{"compound": "m-hafnium(IV) oxide", "system": "copper interstitial paired with a sulfur-for-oxygen substitution, charge +2, spin 1/2, on the O site with 3 Hf at a mean 2.08 Å, about C1 symmetry, nucleus: O with 3 Hf at 2.08 to 2.10 Å, 4.67 Å from the atom with the most spin", "method": "r2SCAN on HSE06 geometries", "¹⁷O quadrupole coupling constant [MHz]": -1.05, "Voronoi atomic spin population ρ [electrons]": 0.020}
{"compound": "interstitial Co atom in phosphosilicate glass with P/Si ratio 1/8", "system": "q = +1, midgap Fermi level, mean over the most stable site in each supercell", "method": "r2SCAN", "remark": "not checked against measurements; the glass is a bond-switching model", "incorporation energy with respect to bulk Co [eV]": 2.01, "E_sol vs. isolated Co atom [eV]": -2.61}
{"compound": "RuSi (ruthenium monosilicide)", "space_group": "Pm-3m", "system": "zinc diffusion by exchange with a vacancy, replacing ruthenium, with a ruthenium-site vacancy as its partner", "method": "PBEsol on r2SCAN geometries", "remark": "not checked against measurements", "solute–vacancy binding enthalpy at 0 K (positive when the pair is bound) [eV]": 0.19}
{"compound": "theta-aluminum(III) oxide", "system": "hydrogen interstitial paired with a missing aluminum atom, charge +1, spin 3/2, on the Al site with 4 O at a mean 1.77 Å, about Cs symmetry, nucleus: Al with 6 O at 1.85 to 2.01 Å, 1.91 Å from the atom with the most spin, mean of 2 alike", "method": "DD-PBE0 on HSE06 geometries", "remark": "the isotropic part lacks core polarization", "²⁷Al isotropic hyperfine coupling constant [MHz]": -7.90, "axial part b of the aluminum-27 hyperfine interaction (A∥ = A_iso + 2b) [MHz]": 0.40}
{"compound": "H-terminated Ge(001)-(2×1) except at the reaction site", "system": "reaction SiH2Cl2(g) → SiH2Cl* + Cl* (dissociative adsorption; SiH2Cl goes to the Ge atom and Cl to the Ga atom) at the two atoms of one dimer (bare Ge and bare Ga), slab model with a 2.56 nm² lateral cell", "method": "RPBE//r2SCAN+rVV10", "remark": "not checked against measurements", "adsorption energy before reaction, E(adsorbed) − E(separated) [eV]": 0.36, "energy of the product relative to the separated reactants [eV]": -0.58}
{"compound": "Mg at the Σ3 (112)[1-10] symmetric tilt grain boundary (coherent twin) in bcc W", "system": "substituting for W, 1.36 solute atoms per nm²", "method": "r2SCAN + Landauer transport", "remark": "this method missed its lab check on pure metals' clean boundaries; the functionals differ widely on the added resistance; may not be converged", "segregation-induced change in GB specific resistance [fΩ m²]": 0.205, "RA product [fΩ m²]": 1.20, "mean reflection coefficient for electrons [%]": 50.2, "area-normalized Landauer conductance [×10¹⁵ S/m²]": 0.4177}
{"compound": "amorphous SiO2 surface model (OH coverage = 4.1 nm⁻²)", "system": "band of the Si-O stretch of OH bonded to Si (one mode per cell) at the reacting site after the step O-H* + SiPh(OMe)3 → O-SiPh(OMe)2* + MeOH, computational cell 1.5 nm² in area", "method": "rev-vdW-DF2", "remark": "such values missed their lab check in r2SCAN+rVV10; one small patch, and a learned potential made the glass; the product may have lower forms", "harmonic frequency ω [1/cm]": 938}
{"compound": "amorphous Al2O3/amorphous SiO2 heterostructure", "system": "O vacancy with added 2 H (charge 0; 2.2 Å into the amorphous Al2O3 from the interface; nearest its centre are H at 1.2 Å, Al at 1.7 Å and O at 1.8 Å) in a stack", "method": "PBEsol on HSE06 geometries", "remark": "atoms' shifts narrowly missed their lab check; one small model of the interface", "initial-state contribution to the defect-induced O 1s binding-energy shift ΔEB of an individual atom 3.5 Å from the defect center (algebraically lower of 2 distinct shifts at that distance) [eV]": -0.37, "initial-state ΔBE(O 1s) due to the defect (single atom, higher ΔBE of 2 site types 3.5 Å from defect center) [eV]": 0.04, "initial-state shift in the 1s binding energy of one oxygen atom caused by the defect centered 3.6 Å away [eV]": 0.10, "initial-state shift in the 2p binding energy of one aluminum atom caused by the defect centered 3.6 Å away [eV]": -0.30, "initial-state shift in the 2p binding energy of one aluminum atom caused by the defect centered 3.7 Å away [eV]": -0.08, "initial-state shift in the 1s binding energy of one oxygen atom caused by the defect centered 3.7 Å away [eV]": 0.05}
{"compound": "ZnF2(110)", "system": "ligand transfer F* + Hacac → acac* + HF, which hands acac to a top Zn atom (originally bonded to 5 F), 1.65 nm² cell", "method": "rev-vdW-DF2//r2SCAN+rVV10", "remark": "not checked against measurements; the product has a lower form", "energy change of reaction, separated reactants to products after desorption [eV]": 0.18, "desorption energy (E_des) of the gas-phase product [eV]": 0.74}
{"compound": "(10-10) surface of β-Si3N4 bearing 4.5 NH2 and 4.5 NH per square nanometer", "system": "band of the N-H stretch of weakly hydrogen-bonded NH bonded to Hf and Si (one mode per cell) at the reacting site after the step N-H* + Hf(NMe2)4 → N-Hf(NMe2)3* + HNMe2, computational cell 1.3 nm² in area", "method": "r2SCAN+rVV10", "remark": "not checked against measurements; the product may have lower forms", "absolute IR intensity A per cell (E-field perpendicular to the surface) [km/mol]": 0.4}
{"compound": "GaSb (F-43m) with S replacing 1.56% of the Sb atoms (2.7×10²⁰ cm⁻³)", "system": "r2SCAN+rVV10-optimized lattice of the undoped material, ordered uncharged dopants", "method": "r2SCAN", "remark": "not checked against measurements", "Δ_SOC(EF − EC) for the undoped host with rigid bands at the same electron concentration n [eV]": -0.004}
{"compound": "SiICH3* on Si-terminated ZrSi2(021) (c < a < b)", "method": "rev-vdW-DF2", "remark": "this method missed its lab check", "formation energy relative to CH4(g), SiH4(g), HI(g) and H2(g) [eV]": -1.58}
{"compound": "hydroxylated β-Ga2O3(010), with 5.8 terminal OH and 5.8 bridging OH per nm²", "system": "Ga atom (in C4H10GaO3; bonded to 2 C, and to 2 O of the surface) of the adsorbed product of the step O-GaEt2* + O3 → O-GaEt(CH2CH2-OOOH)* (earlier: GaEt3 binds at O-H and loses Et as C2H6), coverage 0.73 per nm²", "method": "PBEsol ΔSCF on r2SCAN+rVV10 geometries", "remark": "its lab check passed, but had no case like this; the product may have lower forms", "Ga 2p3/2 BE shift from the substrate signal [eV]": -0.38}
{"compound": "hydrogen-passivated Ge(100)-2×1 surface with one hydrogen atom on each dimer atom", "system": "etch step (*Ge)2(*GeH)GeF + HF(g) + H2O(g) → (*Ge)2GeF2 + *GeH2 + H2O(g) (HF breaking the Ge-Ge dimer bond, with H2O as the proton's relay), simulation box with 1.28 nm² in-plane area", "method": "transition-state theory on rev-vdW-DF2//r2SCAN+rVV10", "remark": "r2SCAN+rVV10 missed its lab check on barriers", "log10 of the forward rate constant (s⁻¹) at 25 °C, starting from the adsorbed reactant": -8.2, "log10 of the forward rate constant (s⁻¹) at 250 °C, starting from the adsorbed reactant": 0.5, "log10 of the forward rate constant (s⁻¹) at 600 °C, starting from the adsorbed reactant": 5.2}
{"compound": "bare AlN(10-10) surface", "system": "N atom (in C9H24HfN3; bonded to 2 C and Hf, and to Al of the surface; one of 2 alike) of reacted Hf(NEtMe)4 (split into C9H24HfN3 (on Al and N) and C3H8N (on Al)), surface concentration Γ = 0.59 nm⁻²", "method": "HSE06 ΔSCF on r2SCAN+rVV10 geometries", "remark": "not checked against measurements; other products may be lower", "binding-energy offset of the N 1s photoemission line from that of N bonded to one Hf and 2 C in Hf(NMeEt)4 gas [eV]": 0.76}
{"compound": "Si (elemental silicon)", "system": "iron interstitial paired with a carbon substitutional, total spin moment of 3 μB in the +1 charge state and 2 μB in the 0 charge state, with a metastable structure in the +1 charge state", "method": "r2SCAN", "remark": "the pair isn't bound at some charges; such values missed their lab check", "reorganization energy in charge state +1, from the optimized geometry of charge state 0 [eV]": 0.08, "Huang–Rhys factor in charge state +1, starting from the geometry of charge state 0": 3.8, "effective mode energy in charge state +1, one-dimensional +1/0 configuration coordinate [meV]": 22, "reorganization energy in charge state 0, from the optimized geometry of charge state +1 [eV]": 0.11, "Huang–Rhys factor in charge state 0, starting from the geometry of charge state +1": 4.4, "effective mode energy in charge state 0, one-dimensional +1/0 configuration coordinate [meV]": 24}
{"compound": "clean (111) surface of palladium", "system": "surface Pd atom (bonded to H and 9 Pd; level with the adsorbate-free surface's top heavy atom; one of 3 alike) beside the adsorbed product of the step NH3 → NH2* + H* (NH3 dissociates at a bond to H), surface concentration Γ = 0.95 nm⁻²", "method": "PBEsol ΔSCF on r2SCAN+rVV10 geometries", "remark": "the product may have lower forms", "binding energy of the Pd 3d5/2 photoemission line (zero at the Fermi level, calibrated using one measured line) [eV]": 335.00, "Pd 3d5/2 BE shift from the substrate signal [eV]": -0.09}
{"compound": "InAs (indium monoarsenide)", "space_group": "F-43m", "system": "stretched along [111] with all other stress components relaxed to a constant 2 GPa hydrostatic tension, stress and strain in excess of their hydrostatic values", "method": "r2SCAN", "ε_trans (⊥ load, ⊥ [1-10]) at ε_axial = +14.1% [%]": -1.4, "ε_trans (⊥ load, ⊥ [1-10]) at ε_axial = +15% [%]": -1.4, "ε_trans (⊥ load, ⊥ [1-10]) at ε_axial = +16.2% [%]": -1.3, "ε_trans (⊥ load, ⊥ [1-10]) at ε_axial = +17.5% [%]": -1.3}
{"compound": "ZrB2", "space_group": "P6/mmm", "system": "Hf migration by the vacancy mechanism, on Zr's site, paired with a vacancy of Zr", "method": "PBEsol on r2SCAN geometries", "remark": "not checked against measurements; may not be converged with the cell's size", "solute–vacancy binding enthalpy at 0 K (positive when the pair is bound) [eV]": 0.03}
{"compound": "HfZrO4 (hafnium zirconate)", "space_group": "Pc", "system": "hydrogen interstitial paired with a titanium-for-hafnium substitution, polar orthorhombic phase, Hf and Zr in alternate (001) planes, charge -2, spin 1/2, about C1 symmetry, nucleus: O with 2 Zr at 2.10 to 2.22 Å, 1 Ti at 2.14 Å and 1 Hf at 2.25 Å, 2.14 Å from the atom with the most spin", "method": "DD-PBE0 on HSE06 geometries", "¹⁷O A_iso [MHz]": 2.43, "anisotropic part b of the ¹⁷O hyperfine interaction (A∥ = a_iso + 2b) [MHz]": -1.20, "¹⁷O quadrupole coupling constant [MHz]": -1.62, "Voronoi atomic spin population ρ [electrons]": 0.006}
{"compound": "reaction AlH(N(CH3)2)* → Al(N(CH3)2)* + H* on Al/Cu-terminated η2-CuAl(001) (axes b < c < a)", "method": "optB88-vdW//rev-vdW-DF2", "remark": "the same calculation in rev-vdW-DF2 missed its lab check", "activation energy from the adsorbed reactant [eV]": 0.83}
{"compound": "In(OH)2(H2O)-PH2 + Br2 reaction in water (In–P bond oxidation, cluster model of InP)", "system": "1 M etchant, +3 explicit H2O, multi-step oxidation", "method": "PBE0-D3(BJ)/SMD//B3LYP-D4", "remark": "this method missed its lab check; no saddle was found, so a constrained structure stands in for it; in ωB97M-V/SMD it lies below a neighboring minimum, so is no barrier from that side; includes the metal's uptake of water; the metal may hold too few waters", "Gibbs energy at 25 °C of the second transition state, where the phosphorus–bromine bond forms, referenced to infinitely separated reactants [kJ/mol]": -158.9}
{"compound": "solid CoCl2", "space_group": "R-3m", "system": "etch reaction CoCl2(s) + 2 HNMe2(g) → Co(NMe2)2(g) + 2 HCl(g)", "method": "HSE06-D3(BJ)//r2SCAN+rVV10", "remark": "only r2SCAN+rVV10 has a lab check's verdict", "energy of the overall reaction per atom removed [eV]": 4.72}
{"compound": "the aqueous cleavage of the Zr-O bond of Zr(OSiH3)2(OH)-OSiH3 (a cluster model of a silicate of Zr) by HCl", "system": "3 further explicit waters, etchant at 1 mol/L, its parts already together, a path on which the metal first binds the new group", "method": "r2SCAN-D4/SMD//B3LYP-D4", "remark": "this method missed its lab check; B3LYP-D4 and ωB97M-V disagree, so the saddle may be misplaced; the metal has fewer neighbors than in many solids, so may react far more easily than its film; the metal may hold too few waters; ωB97M-V's barriers on metals are below measured ones; forms with a further bridge, which can be much lower, were left out", "ΔG‡ at 25 °C (maximum rise in G from the reactants or any prior minimum) [kJ/mol]": 62.3, "log10 of the per-bond transition state theory rate in s⁻¹ at 25 °C with 1 M preformed etchant complex": 1.9}